Computed values

formula, symmetry, theory, remark, fractional change in magnetic moment per fractional change in volume, B [GPa]
intermetallic DyHg2, "P6/mmm, no. 191", DFT (r2SCAN), 4f moments left out, -1.00, 72.2
yttrium cobalt nickel germanide Y2Co3NiGe4, "P-4m2, no. 115", DFT (r2SCAN), -, 2.30, 135
intermetallic Mg4Co, "Ibam, no. 72", DFT (r2SCAN), -, 0.49, 45.6
intermetallic Y4ScMg3, "P4/mmm, no. 123", DFT (r2SCAN), -, 0.54, 43.7